r2SCAN ΔSCF on r2SCAN+rVV10 geometries gives a surface Mo atom (bonded to H and 10 Mo; level with the adsorbate-free surface's top heavy atom; one of 2 alike) beside reacted B2H6 (split into B2H5 (on Mo) and H (on Mo)) on pristine molybdenum (110) substrate (adsorption density 0.89 nm⁻²) (remark: its lab check passed, but had no case like this; other products may be lower) a Mo 3d5/2 BE (vs. EF, one-point calibration to experiment) of 227.73 eV, a Mo 3d5/2 relative binding energy (substrate line set to zero) of -0.16 eV, an initial-state Mo 3d5/2 chemical shift referenced to the substrate signal of -0.08 eV and a core-hole screening contribution to the Mo 3d5/2 BE shift relative to the substrate signal of -0.08 eV.